DFT results

Calculations on rhombohedral LiCu3O2 (R-3m) with PBE+D3(BJ) yield an electron band mass of 1.15 mₑ. With PBEsol, we obtain for a sheet of HfZrSe4 (+1% biaxial strain in its plane) (remark: doubtful) an electron band mass of 0.31 mₑ. With LDA, we obtain for monoclinic RbMg4ScAs4 (P2/m) an electron band mass of 0.39 mₑ. Calculations on cubic Ca3BiCl3 (Pm-3m) with PBEsol yield an electron band mass of 0.42 mₑ. With PBEsol, we obtain for orthorhombic In2Ga3P2As3 (Imm2) (at 4 gigapascals) an electron band mass of 0.05 mₑ. Calculations on cubic Sn3SiC4 (P-43m) with optB86b-vdW yield an electron band mass of 8.89 mₑ. Calculations on trigonal CdZn3S4 (P3m1) (+2% (0001) biaxial strain) with PBEsol yield an electron band mass of 0.15 mₑ. With r2SCAN, we obtain for trigonal B2NP (P3m1) an electron band mass of 0.41 mₑ. With PBEsol+D3, we obtain for monoclinic AlGa4PAs4 (Cm) an electron band mass of 0.06 mₑ. Calculations on PbZnTe2 (R3m) with RPBE yield an electron band mass of 0.44 mₑ. Calculations on orthorhombic Sc2InAlN4 (Pmmm) (at 10 gigapascals) with LDA yield an electron band mass of 0.24 mₑ. Calculations on rhombohedral Li2TaNbO6 (R3) (-1.6% (0001) biaxial strain) with PBEsol (remark: doubtful) yield an electron band mass of 1.39 mₑ. Calculations on Pb2MgSe2Te (P-3m1) with vdW-DF-C09 yield an electron band mass of 0.22 mₑ. Calculations on CsLiO (P63/mmc) with PBE yield an electron band mass of 0.51 mₑ. With PBEsol, we obtain for orthorhombic W3MoO12 (Pmm2) (uniaxial strain ∥ [001]: -1.5%) (remark: doubtful) an electron band mass of 0.22 mₑ. Calculations on trigonal Hf3ZrS8 (P-3m1) with r2SCAN+rVV10 yield an electron band mass of 0.71 mₑ. Calculations on orthorhombic SnGeC14 (Imm2) with GFN1-xTB (tight binding) yield an electron band mass of 0.74 mₑ. Calculations on orthorhombic Pb2BiTaO6 (Pmm2) with r2SCAN+rVV10 yield an electron band mass of 0.54 mₑ. Calculations on InGa7Se7S (P3m1) with PBE+D3(BJ) yield an electron band mass of 0.12 mₑ. Calculations on orthorhombic LaZrNO2 (Pmma) (at 2.5 gigapascals) with revPBE yield an electron band mass of 0.51 mₑ. With PBEsol, we obtain for H2CdGeO4 (Pm) (+1% biaxial strain in the (001) plane, other dimensions held) an electron band mass of 0.25 mₑ. With vdW-DF-C09, we obtain for Mg4SnSe4Te (R3m) an electron band mass of 0.26 mₑ. Calculations on tetragonal Sr2CaHf2O7 (I4mm) with PBE yield an electron band mass of 0.52 mₑ. With PBEsol, we obtain for rhombohedral GaAlS3 (R-3c) an electron band mass of 0.34 mₑ. With PBEsol, we obtain for monoclinic Hf3SiO8 (C2/m) an electron band mass of 0.69 mₑ. With PBE, we obtain for CaHfTa2O8 (P2) (-1.6% uniaxial strain along [001]) (remark: doubtful) an electron band mass of 1.70 mₑ. Calculations on monoclinic Cd8Se2Te3S3 (Pm) with PBE yield an electron band mass of 0.06 mₑ. With PBE+D3(BJ), we obtain for rhombohedral InGaS2 (R3m) (+2% (0001) biaxial strain) an electron band mass of 0.14 mₑ. Calculations on rhombohedral Zn3InScO6 (R3m) with LDA yield an electron band mass of 0.26 mₑ. With optB88-vdW, we obtain for trigonal Sc2Te2ClI (P3m1) an electron band mass of 0.93 mₑ. With r2SCAN, we obtain for trigonal GeSiO4 (P321) (at 6 gigapascals) an electron band mass of 0.54 mₑ. Calculations on monoclinic Sc4SeTe5 (Cm) with vdW-DF-C09 yield an electron band mass of 0.64 mₑ.